Calculations on As2SeTe2 (space group #14) (temperature: 600, bands: hse06, carriers: electrons, doping: 19) with AMSET without the carriers' screening of phonons (r2SCAN's bands fitted to HSE06's, with spin-orbit coupling) yield an electron drift mobility along the second-best axis at T = 600 K from AMSET of 36 cm2/V·s, a fraction of electron scattering due to polar phonons in the pure crystal at 600 K of 92 %, an intrinsic electron–polar-phonon scattering rate at 600 K of 67.5 per ps, an AMSET carrier mobility at an n-type doping level of 10¹⁹ cm⁻³ and T = 600 K of 39 cm2/V·s, a σ (AMSET, n_e = 10¹⁹ cm⁻³, T = 600 K) of 63 S/cm and an AMSET-predicted Seebeck coefficient α at 600 K for 10¹⁹ cm⁻³ electron doping of -387 uV/K. Calculations on Sb2Te3 (space group Pnma) (temperature: 600, carriers: electrons, doping: 19) with DFT (r2SCAN) yield an electron drift mobility along the second-best axis at T = 600 K from AMSET of 58 cm2/V·s, a fraction of electron scattering due to polar phonons in the pure crystal at 600 K of 91 %, an intrinsic electron–polar-phonon scattering rate at 600 K of 75.6 per ps, an AMSET carrier mobility at an n-type doping level of 10¹⁹ cm⁻³ and T = 600 K of 59 cm2/V·s, a σ (AMSET, n_e = 10¹⁹ cm⁻³, T = 600 K) of 97 S/cm and a deformation potential Ξ of the conduction band of 2.3 eV. With DFT (r2SCAN), we obtain for PoRa (space group #225) (temperature: 600, carriers: electrons, doping: 19) an electron drift mobility along the second-best axis at T = 600 K from AMSET of 15 cm2/V·s, a fraction of electron scattering due to polar phonons in the pure crystal at 600 K of 97 %, an intrinsic electron–polar-phonon scattering rate at 600 K of 305.9 per ps, an AMSET carrier mobility at an n-type doping level of 10¹⁹ cm⁻³ and T = 600 K of 14 cm2/V·s, a σ (AMSET, n_e = 10¹⁹ cm⁻³, T = 600 K) of 22 S/cm and an AMSET power factor at 600 K and optimal electron doping along the most favourable axis of 10.8 μW/(cm K²).